Calculated properties

Crystal; Space group; Case; Theory; Remark; Result
IrCuAl2; P4/mmm; -; PBEsol; without LO-TO splitting; highest optical phonon frequency at Γ 398 cm-1
Y2Sc2AlN5; R3m; -; SevenNet-l3i5 (machine-learned potential); -; "GH 97.82 GPa; E_Hill 248.2 GPa; elastic constant C11 302.1 GPa; elastic constant C12 126.3 GPa; elastic constant C13 97.63 GPa; elastic constant C33 363.4 GPa"
PdRuFe₂; P4/mmm; at the lattice parameters of Fe₂CoPd; PBE; -; "DOS near EF (about ±0.2 eV) 1.246 states/eV per atom; average Fermi velocity 2.639 10⁵ m/s; spin polarisation in the vicinity of the Fermi level -18.45 %; largest on-site spin moment 2.403 Bohr magnetons"
ZnPbO₂; P4mm; uniaxial strain ε = +2.4% along [110]; rev-vdW-DF2; doubtful; directionally averaged hole effective mass (harmonic mean) 0.856 m_e
CaCdGe; P-62m; -; LDA; doubtful: it includes the strain energy of another functional's geometry; E_form -0.55 eV atom⁻¹
ZrHfSe₂Te₂; P3̄m1; -; LDA; -; DOS near EF (about ±0.2 eV) 0.256 states/eV per atom
CaOsO2S; P4/mmm; -; PBE; -; V/N 15.7 Å³ per atom
WAsBr; P3m1; -; MS2; doubtful: it includes the strain energy of another functional's geometry; ΔE vs. P63mc order 142.3 meV per atom
AuAsSSe; Amm2; at 1 gigapascals; PBEsol; doubtful; lattice constant c 12.14 Å
Nb₂TiN₃; I4/mmm; -; PBEsol; -; E_form -1.46 eV atom⁻¹
ZnPb₂O₃; P4mm; -; rev-vdW-DF2; -; V/N 17.9 Å³ per atom
TaNb₃As₂Bi₂; Pmm2; -; LDA; -; V/N 19.6 Å³ per atom